Computed values

PBE predicts that Ti2N2S (space group Cmc2_1, #36) has a bulk modulus of 42 GPa.